DFT results

- orthorhombic MgSn2O3 (magnesium tin oxide) [Cmcm, no. 63]: r²SCAN+rVV10 net magnetic moment μ 0.00 Bohr magnetons per atom
- orthorhombic Zr3Ag4Zn2 intermetallic [Cccm, no. 66], (132)-oriented surface: r²SCAN+rVV10 surface energy σ 1.73 J/m²